## gas-phase dissociative electron attachment e⁻ + SnH2(NCMe) → SnH2⁻ + MeCN, NCMe: acetonitrile
ωB97M-V//ωB97X-D3(BJ) results
remark: not checked against measurements
thermochemical threshold Eth(0 K): -0.56 eV